orthorhombic Ta₂WMo₂ (Fmm2), (010) surface, slab thickness = 9.1 Å / r2SCAN+SOC / mean density of states in a window of roughly ±0.2 eV centred on EF 0.697 states/eV per atom
tetragonal Zr₂Ni₂Sn (P4₂/mnm), (100) surface, slab thickness = 3.5 Å / DFT-r2SCAN / mean density of states in a window of roughly ±0.2 eV centred on EF 1.113 states/eV per atom